With hybrid DFT (HSE06), we obtain for a vacancy of Hf in monoclinic HfO2 (P21/c) (net spin 1 μB at charge -1 and 0 μB at charge -2, in a metastable form at charge -2) (remark: one charge is never the lowest (negative U)) a mass-weighted displacement ΔQ between the charge states (-1/-2) of 5.45 amu^½ Å and a largest displacement of an atom between the charge states (-1/-2) of 0.84 Å.